Calculations on a surface Ru atom (bonded to 9 Ru, and to O of the adsorbate; 1.2 Å below the adsorbate-free surface's top heavy atom) beside intact adsorbed SO2 on Ru(0001)-p(2×2)-O (θ = 1/4, hcp sites) (coverage 0.99 per nm²) with RPBE ΔSCF on r2SCAN+rVV10 geometries yield a Ru 3d5/2 BE (vs. EF, one-point calibration to experiment) of 279.74 eV and a XPS chemical shift of Ru 3d5/2 from the substrate component of -0.25 eV. Calculations on a surface Ru atom (bonded to 6 Al and 4 Ru, and to 2 C and Co of the adsorbate; 0.2 Å above the adsorbate-free surface's top heavy atom; one of 2 alike) beside intact adsorbed CoCp2 on clean RuAl(110) slab (coverage 1.00 per nm²) with r2SCAN ΔSCF on r2SCAN+rVV10 geometries (remark: its lab check passed, but had no case like this; partly dissociated, with a bond stretched by over 18%; may be in another magnetic state; its calibration, in a metal, may not carry over; at best metastable, as a reacted form is lower) yield a Ru 3d5/2 BE (vs. EF, one-point calibration to experiment) of 279.03 eV.